[rev-vdW-DF2] SnC₂N₂O₂ (P1̄, #2): volume = 15.0 Å³ per atom
[HSE06] LuCr2AlO6 (R3): density = 6.532 g/cm³, mean distance to the nearest neighbour = 1.959 Å, lattice constant a = 5.094 Å, lattice constant c = 13.64 Å, mean distance from the Lu site to its 6 nearest neighbours = 2.224 Å
[HSE12s] BaOsSbO6 (P312): largest spin moment on one atom = 2.293 μB
[r2SCAN] hafnium telluride Hf₂Te (C2/m, #12), under biaxial strain of +3% in the (001) plane, other dimensions fixed: mean distance to the nearest neighbour = 2.956 Å, shortest distance from Hf to its first shell of neighbours = 2.923 Å, longest distance from Hf to its first shell of neighbours = 3.864 Å
[evGW0@r2SCAN] cesium gold zinc selenide CsAuZnSe₂ (Cmme, #67): theoretical band gap = 3.07 eV
[AM05] TiNbMn₄ intermetallic (P3̄m1, #164): density of states within about 0.4 eV of the Fermi level = 1.401 states/eV per atom
[r2SCAN] In2Al4P3Sb3 (P3m1), -3% biaxial strain in the (0001) plane, other dimensions held: mean distance to the nearest neighbour = 2.461 Å, shortest distance from Al to its first shell of neighbours = 2.333 Å, longest distance from Al to its first shell of neighbours = 2.633 Å
[SOGGA] cubic CoO (Fm3̄m, #225), -1.6% biaxial strain parallel to (110) (remark: not the ground state): density of states within about 0.2 eV of the Fermi level = 1.862 states/eV per atom, mean Fermi velocity = 1.442 10⁵ m/s, spin polarisation near the Fermi level = -70.22 %, largest spin moment on one atom = 2.400 μB, energy relative to the unstrained cell = -1.878 meV/atom, mean in-plane stress, positive in tension = 0.805 GPa; vs experiment: unstrained CoO (rock salt, Fm-3m): ordered moment = 3.8 μB (for Co)